DFT results

Compound & Space group & Case & Method & Remark & Bader charge of the Zn atom (defect charge +2) [e] & Bader charge of the Zn atom (defect charge 0) [e] \\
\hline
ordered AlSb$_{0.125}$As$_{0.875}$ & F-43m & interstitial Zn atom, atomically ordered alloy & DFT (r2SCAN) & this charge state isn't settled & 0.57 & -0.22 \\